monoclinic In2Ga2P2SbAs (Pm), Pm-type order, 46% pairs of dissimilar atoms
functional: PBEsol
energy measured from that of the Pm ordering with an unlike-pair fraction of 62%: 20.80 meV atom⁻¹